Calculated properties

Task: estimate the ωB97M(2) with measured sublimation enthalpies result for the reaction Ir(C2H4)2Cp(g) + 5/2 CH3OH(g) → Ir(s) + 9/2 C2H4(g) + 5/2 HCHO(g) (remark: the same calculation in ωB97M-V missed its lab check).
Answer: enthalpy of reaction at 298 K 3.32 eV